DFT results

We ran r2SCAN+rVV10 on a free-standing rhombohedral (R3) HfO₂(111) slab with 5 cation layers (indexed on a 5.1 × 5.1 × 5.1 Å cell, 1×2 cell, with 1 × (O²⁻ added on the positive face and O²⁻ taken off on the negative face) per 88 Å² cell, faces named by its polarization as cut) (remark: not checked against measurements; the film left that phase as it relaxed, and what it became depends on the search; the k-mesh can miss a band edge) and found that its ionization energy (IE) of the surface toward which the polarization points is 6.95 eV, its ionisation energy I of the surface with negative bound charge is 6.93 eV, its P+ surface electron affinity is 2.50 eV, its electron affinity of the negative polar surface is 2.48 eV and its calculated band gap E_g (counting any surface states) is 4.5 eV.